First-principles data

crystal  symmetry  system  method  remark  result
ordered Hf$_{0.5}$Zr$_{0.5}$O$_{2}$  #7  (Ta$_\text{Hf}$ + Sc$_\text{Hf}$) complex, polar orthorhombic phase, Hf and Zr in alternate (001) planes, charge +1, spin 1/2, about C1 symmetry, nucleus: Sc with 7 O at 2.11 to 2.42 Å, part of the defect, 2.16 Å from the atom with the most spin  r2SCAN on HSE06 geometries  not checked against measurements  ⁴⁵Sc quadrupolar coupling constant C$_{Q}$ -13.5 MHz
ordered Ga$_{0.875}$Al$_{0.125}$As  #216  Pd$_\text{Al}$, chemically ordered alloy  r2SCAN with HSE06 band edges  a charge may not be stable; a lower state may be missing; a further charge may be stable  lowest stable charge state -2 e
amorphous Ga-Zn oxide (Ga:Zn = 1:5)  -  O atom (bonded to 4 Zn; 2.46 Å from the defect) at an O vacancy holding one H (charge -1; as H on metal; the missing O was bonded to 1 Ga and 3 Zn; nearest metals Ga at 1.6 Å, Zn at 1.7 Å, Zn at 2.1 Å, Zn at 2.2 Å and Zn at 3.0 Å)  r2SCAN  not checked against measurements; a learned potential made the glass; it may ionize in a larger cell; metals trap two of the electrons, and in HSE06 such forms are almost never as stable as charge +1; without the cell's charged background, about 0.2 eV higher per unit of positive charge; with the core hole its sign may differ  O 1s binding energy shift in the initial-state approximation, relative to the O mean in the pristine film -0.33 eV; initial-state contribution to the O 1s binding energy shift, referenced to the same atom with no defect present 0.06 eV
vanadium trialuminide (VAl$_{3}$)  #139  D0₂₂, (010)[100] shear, other stress components relaxed  r2SCAN  this method missed its lab check  τ$_{ideal}$ (true shear stress, first peak) 25.1 GPa; theoretical strength as a fraction of the shear modulus (τ$_{th}$/μ) 0.168
α-cristobalite SiO2(101) with 4.9 single silanols per nm²  -  band of the O-H stretch of weakly hydrogen-bonded OH bonded to In and Si (one mode per cell) at the reacting site before the step In-O-H* + HfCl4 → In-O-HfCl3* + HCl (earlier: InMe3 binds at O-H and loses Me as CH4, then H2O replaces the grafted group's Me with OH, releasing CH4 (twice)), 1.6 nm² cell  rev-vdW-DF2  not checked against measurements  absolute IR intensity A per cell (E-field perpendicular to the surface) 5.0 km/mol
clean TiN(100)  -  F atom (bonded to C, and to Ti of the surface; one of 2 alike) of intact adsorbed CH2F2, adsorbed at an areal density of 0.86/nm²  r2SCAN+rVV10  -  length of the F–C bond 1.37 Å; adsorbate–substrate bond distance d(F–Ti) 2.54 Å; vertical position with respect to the top non-H surface atom prior to adsorption 2.4 Å
the aqueous oxidation of the Si-H bond of SiH-H on an edge of a ten-atom cage cut from silicon and capped with H, as on a (100) face (a cluster model of silicon) by ClO⁻  -  3 further explicit waters, etchant at 1 mol/L, multistep oxidation  ωB97M-V/SMD//B3LYP-D4  this method missed its lab check; in ωB97M-V/SMD it lies below a neighboring minimum, so is no barrier from that side  first transition-state free energy referenced to the reactants at infinite separation (silicon–oxygen bond formation, 25 °C) 45.8 kJ mol⁻¹
ZrSiO4  I41/amd  W on Zr's site  G0W0@r2SCAN + r2SCAN relaxation energies  spin-orbit coupling matters here, and is left out; less sure for a partly filled d or f shell; the host's gap may be too narrow; not converged with the cell's size; not checked against measurements  charge-state transition level (2+/1+) referenced to the VBM 2.85 eV
the gas-phase abstraction MoH2(EtCp)2 + H → MoH2(cyclo[C(CH2CH2)CHCHCHCH])(EtCp) + H2  -  -  PBE0-D3(BJ)//ωB97X-D3(BJ)  the same calculation in ωB97M-V missed its lab check on transition metals' reaction enthalpies  ΔH$_{rxn}$ at 298 K -5.7 kJ mol⁻¹
Ta(NtBu)(NEt2)3 adsorbed on fluorinated β-Ga2O3(010), with 2.9 terminal F and 8.7 bridging F per nm²  -  molecular adsorption, coverage 0.49 nm⁻²  rev-vdW-DF2//r2SCAN+rVV10  not checked against measurements; the surface is metastable, as it has a lower form  E$_{slab}$+ads − E$_{slab}$ − E$_{ads}$,free -2.55 eV
cubic zinc selenide  -  (H$_\text{i}$ + Li$_\text{Zn}$) complex, charge 0, C3v symmetry, atom: the defect's H, with 1 Se as neighbours  r2SCAN  the cell may be too small  Einstein wavenumber ν̃_E in the stiffest direction with the remaining atoms held fixed 2376 cm^-1; Einstein wavenumber along the intermediate principal axis (all other atoms fixed) 397 cm^-1; Einstein wavenumber along the softest principal axis (all other atoms fixed) 395 cm^-1
a-La$_{2}$Si$_{2}$O$_{7}$  -  reaction Si-O + HF → Si-F + H-O of one molecule with one Si-O bond, at a typical Si–O–Si linkage of 118°, breaking bond 1.66 Å, target Si bonded to 4 O, leaving O to 2 Si  transition-state theory on r2SCAN+rVV10  not checked against measurements; a learned potential made the glass; other bonds change too; may be several orders of magnitude too high; the search is unsure in glasses with a metal; the highest of 2 saddles; includes the molecule's move from another atom, where it may react more easily; rough, as the saddle's unstable mode wasn't resolved; the attacked bond doesn't fully break; no tunnelling or back reaction  log10 of the rate constant in s⁻¹ from the pre-reaction complex at 25 °C 3.7
AlN(10$\bar{1}$0) fully covered with Al-NH$_{2}$ and N-H groups (one NH$_{2}$ per top Al, one H per top N)  -  C atom (in CH6AlN2; bonded to 3 H and Al) of the adsorbed product of the step N-AlMe2* + N2H4 → N-AlMe(NHNH2)* + CH4 (earlier: AlMe3 monomer binds at N-H and loses Me as CH4), adsorbed at an areal density of 1.08/nm²  HSE06 ΔSCF on r2SCAN+rVV10 geometries  not checked against measurements; the product may have lower forms  ΔBE(C 1s) vs. C bonded to 3 H and Al in AlMe3(g) -1.61 eV
acid hydrolysis of the Sc–O bond in the Sc$_{2}$O$_{3}$ cluster model Sc(OH)F(H$_{2}$O)-OSc(OH)$_{2}$(H$_{2}$O) by aqueous H$_{3}$O⁺  -  3 additional explicit water molecules, 1 M etchant, hydrolysis  ωB97M-V/SMD//B3LYP-D4  this method missed its lab check; the change with temperature is unreliable; the metal has fewer neighbors than in many solids, so may react far more easily than its film; the metal may hold too few waters; ωB97M-V's barriers on metals are below measured ones; forms with a further bridge, which can be much lower, were left out  activation free energy at 80 °C (largest rise from the reactants or any earlier minimum) 48.6 kJ mol⁻¹; log10 of the pseudo-first-order Eyring rate constant per bond in s⁻¹ at 80 °C and 1 mol/L etchant 5.7; activation free energy at 160 °C (largest rise from the reactants or any earlier minimum) 50.2 kJ mol⁻¹; log10 of the pseudo-first-order Eyring rate constant per bond in s⁻¹ at 160 °C and 1 mol/L etchant 6.9
diamond cubic silicon  -  (Ni$_\text{i}$ + S$_\text{Si}$) complex, charge +1, spin 1/2, about C1 symmetry, nucleus: Si with 1 S at 2.32 Å and 3 Si at 2.34 to 2.37 Å, 4.21 Å from the atom with the most spin  r2SCAN on HSE06 geometries  -  atomic spin population (Voronoi partitioning) 0.056 electrons
gaseous Ge(NH2)3  -  name: triamidogermanium  G0W0@ωB97X-D3(BJ)//ωB97X-D3(BJ)  not checked against measurements  binding energy of occupied level 1 counted down from the HOMO, degenerate levels counted once 7.5 eV; binding energy of occupied level 2 counted down from the HOMO, degenerate levels counted once 9.7 eV; binding energy of occupied level 3 counted down from the HOMO, degenerate levels counted once 10.2 eV; binding energy of occupied level 4 counted down from the HOMO, degenerate levels counted once 10.5 eV; binding energy of occupied level 5 counted down from the HOMO, degenerate levels counted once 11.2 eV; binding energy of occupied level 6 counted down from the HOMO, degenerate levels counted once 13.2 eV
a-Sc$_{2}$O$_{3}$  -  one Ar atom  r2SCAN+rVV10  not checked against measurements; a learned potential made the glass; in some cells a lower path may be missing, or what the saddle joins is unconfirmed, or the top is approximate, as no saddle converged, or the gas only turns or shifts at the saddle  energy barrier for permeation from the gas phase to the highest saddle point on the most favourable path through the glass, median across 5 simulation cells 4.84 eV; permeation barrier including zero-point energy, from the gas phase to the top of the easiest path through the glass (median over 5 cells) 4.88 eV; median diffusion activation energy E$_{D}$ (5 cells, maximum along the most favourable pathway through the glass, measured from the most stable site) 3.21 eV; ZPE-corrected E$_{a}$ for diffusion (energy maximum on the lowest-barrier route through the amorphous solid, relative to the deepest site, median of 5 cells) 3.21 eV
bixbyite indium oxide  #206  Te$_\text{O}$, total magnetic moment 0 μB for q = +2 and 1 μB for q = +1  HSE06  one charge is never the lowest (negative U); the host also self-traps holes; such barriers missed their lab check, and real ones can be far lower  classical h⁺ capture barrier (CCD curve crossing, q$_{initial}$ = +1) 0.30 eV
antipolar Pbca phase of HfO$_{2}$ with Y and Ta substituted on 6.25% and 6.25% of the cation sites, respectively  -  in-plane lattice fixed to the polar phase's (001) plane at 0% biaxial strain, most stable orientation of this phase, one Hf$_{28}$Y$_{2}$Ta$_{2}$O$_{64}$ special quasirandom structure  LDA  not checked against measurements  calculated energy gap (counting any defect levels) 3.76 eV
c-boron nitride  -  vanadium-on-boron substitution, total magnetic moment 2 μB for q = 0 and 3 μB for q = -1  r2SCAN  such values missed their lab check  reorganisation energy λ for q = 0, starting at the q = -1 equilibrium geometry 0.44 eV; Huang–Rhys S of the final charge state 0 after a vertical transition at the geometry of charge state -1 5.2; effective phonon energy ħΩ in charge state 0, along the 0/-1 configuration coordinate 67 meV; reorganisation energy λ for q = -1, starting at the q = 0 equilibrium geometry 0.39 eV; Huang–Rhys S of the final charge state -1 after a vertical transition at the geometry of charge state 0 4.7; effective phonon energy ħΩ in charge state -1, along the 0/-1 configuration coordinate 64 meV
Al$_{3}$Ir  #194  free-standing [2$\bar{1}$$\bar{1}$0] nanowire (d = 0.6 nm), periodic Al$_{6}$Ir$_{2}$ cell of 8 atoms, current parallel to the wire, at 300 K  RPBE on rescaled r2SCAN geometries  not checked against measurements  ballistic conductance for a Fermi level shift of -0.2 eV 2.82 G₀; ballistic conductance for a Fermi level shift of -0.1 eV 3.08 G₀; ballistic conductance for a Fermi level shift of +0.1 eV 3.00 G₀; ballistic conductance for a Fermi level shift of +0.2 eV 3.01 G₀
the aqueous cleavage of the In-O bond of In(OH)2(H2O)-OIn(OH)2(H2O) (a cluster model of In2O3) by HF  -  3 further explicit waters, etchant at 1 mol/L, a path on which the metal first binds the new group  ωB97M-V/C-PCM//B3LYP-D4  this method missed its lab check; includes the metal's uptake of water; the metal may hold too few waters; forms with a further bridge, which can be much lower, were left out  Gibbs free energy of the reactant complex relative to the separated reactants at 25 °C -92.6 kJ mol⁻¹; first transition-state free energy referenced to the reactants at infinite separation (indium–fluorine bond formation, 25 °C) -64.8 kJ mol⁻¹; Gibbs free energy of TS2 (In–O bond cleavage) relative to the separated reactants at 25 °C -70.6 kJ mol⁻¹; Gibbs free energy of the product complex relative to the separated reactants at 25 °C -81.0 kJ mol⁻¹
first-order saddle point along the gas-phase silylation pathway from IrCl(CO)$_{3}$ + Si$_{2}$Cl$_{6}$ to Ir(SiCl$_{3}$)(CO)$_{3}$ + SiCl$_{4}$  -  singlet pathway, elementary step 2 of 2  ωB97X-D3(BJ)  -  silicon–chlorine distance for the bond that the reaction forms 2.12 Å; bond order (Mayer) of the Si–Cl bond formed on going from reactants to products 1.00
phosphorus interstitial in amorphous Mo$_{2}$C  -  initial guess: largest voids, structure relaxed, mean across sites  PBEsol on r2SCAN geometries  the same calculation in r2SCAN missed its lab check; a learned potential made the glass; single hops understate the barrier to diffusion  lowest single-hop migration barrier 1.41 eV; solution energy at the saddle point of the lowest-barrier hop, relative to bulk P 0.88 eV
sinoite (disilicon dinitride oxide)  -  P$_\text{Si}$  DD-RSH-CAM  this charge state isn't settled  d$_{NN}$(P–N) at q = -3 1.74 Å; displacement of P from the lattice site in charge state -3 0.59 Å
F on O's site in amorphous In-Zn oxide (In:Zn = 1:1)  -  Fermi level at the conduction band minimum, against ½F2 and ½O2  HISS  a learned potential made the glass; not checked against measurements; some sites trap no further electrons  σ of the defect formation energy E^f over all sampled sites for q = +1 0.39 eV
bond-breaking step CH$_{3}$CH$_{2}$OH* → CH$_{3}$CH$_{2}$O* + H* on oxygen-precovered molybdenum (110), 10.7 O nm⁻²  -  1.12 nm² surface supercell  r2SCAN+rVV10//rev-vdW-DF2  the same calculation in rev-vdW-DF2 missed its lab check on clean surfaces' barriers; the layer has a lower arrangement that the search missed  activation energy from the adsorbed reactant 0.76 eV; ΔE$_{a}$,app (covered − clean), with gas-phase reference states 0.25 eV
β-Si$_{3}$N$_{4}$ (0001) slab with 6.0 surface NH$_{2}$ and 6.0 surface NH per square nanometer  -  etch step (*N)SiF3 + HCl(g) + H2O(g) → *NH + H2O(g) + SiClF3(g) (HCl breaking the last Si-N back bond, with H2O as the proton's relay; once the site has reacted with 2 HF; the site also has a dative bond), surface unit cell of 1.50 nm²  ωB97M-V//r2SCAN+rVV10 with a CCSD(T) cluster correction  not checked against measurements; other bonds change too; the by-product is still bonded; the reference surface relaxed to a lower form  energy of reaction from the isolated reactants to the adsorbed products, without desorption -1.20 eV; total desorption energy of both gaseous products 1.20 eV
inward diffusion of O at the C49-TiSi$_{2}$(021) surface terminated by Si  -  axes a < c < b, the most weakly bound atom of an adsorbed layer of 4.9 O atoms/nm² (4 per cell), with the others left on the surface, from its most stable site up to 2.37 Å deep to that 2.37 to 4.73 Å deep  BEEF-vdW on rescaled rev-vdW-DF2 geometries  not checked against measurements; the real surface would probably be partly covered by its own adatoms  overall barrier height excluding zero-point energy 1.83 eV
a-InZnO (In:Zn = 2:1)  -  O atom (bonded to 3 In and 1 Zn; to 4 In without the defect; 3.03 Å from the defect) at an O vacancy (charge +2; the missing O was bonded to 4 In; nearest metals In at 2.4 Å, In at 2.4 Å, In at 2.7 Å, In at 2.9 Å and Zn at 3.6 Å)  r2SCAN  such values missed their lab check; a learned potential made the glass  nuclear quadrupole coupling constant C_Q of ¹⁷O -2.76 MHz; electric field gradient asymmetry parameter 0.82
Cu  Fm-3m  Al-Co pair (Al on Cu's site and Co on Cu's site), 108-site supercell, 2.55 Å apart, on lattice sites 2.53 Å apart, sharing 4 host neighbours  RPBE on rescaled r2SCAN geometries  the same calculation in r2SCAN missed its lab check on indium's pairs in Cu and Ag  binding energy of the complex (positive if association is favoured) 0.121 eV
cubic zinc sulfide  -  Au$_\text{Zn}$, charge -1, atom: S with 3 Zn at 2.28 Å and 1 Au at 2.48 Å, 2.5 Å from the defect  r2SCAN ΔSCF  such values missed their lab check, which had only other elements  S 2p BE shift vs. pristine crystal -0.76 eV; initial-state component of the sulfur 2p XPS chemical shift, referenced to the defect-free host -0.66 eV; final-state relaxation contribution to the S 2p BE shift from the perfect-lattice value -0.10 eV